According to PBEsol at r2SCAN's lattice, a substitutional sulfur impurity at the arsenic site complexed with a gallium-on-arsenic antisite defect in GaAs (q = 0, point group Cs) has a S–Ga separation averaged over 4 neighbours of the defect's sulfur atom (64-site supercell, single-k-point sampling) of 2.474 Å.